FeTe (space group P63/mmc); HSEsol; largest on-site spin moment: 3.151 μB [lab value: FeTe (P4/nmm): ordered moment = 2 μB (for Fe, approximate, slightly off-stoichiometric)]
C₄H₈N₂O₂Se (space group P1̄), (010) biaxial strain, ε = +0.5%; rVV10 (remark: doubtful); hole conductivity effective mass (directional harmonic mean): 3.586 mₑ
Mo₃Re₅ (space group P4/mmm); DFT-r2SCAN; cell volume per atom: 15 Å³ per atom
La₂S₂HF (space group Pmmn); DFT-HSE06; energy relative to the ordered P6̄m2 structure: -4.186 meV/atom
HfGeO4 (space group P-4m2); DFT-PBEsol; formation enthalpy: -2.5 eV atom⁻¹
Ni₁₂AlSb₃ (space group P4/mmm); SevenNet-0 (machine-learned potential); lowest optical-branch frequency at the BZ center (negative for an imaginary mode): 52.28 cm^-1
C₃Si (space group Pmma), biaxially strained by +4.5% in the (001) plane, cell otherwise fixed; DFT-HSE06; average distance from each atom to its closest neighbor: 1.742 Å; minimum first-shell coordination distance d_min of C: 1.701 Å; longest C–neighbour distance in the first coordination sphere: 1.860 Å
CsRb₃Mg₂Sn₂ (space group Pm); DFT-PBEsol; D_calc: 3.285 g/cc; average distance from each atom to its closest neighbor: 3.343 Å; unit cell dimension a: 7.194 Å; lattice constant b: 6.659 Å; c: 7.365 Å; β (conventional cell): 104.6 °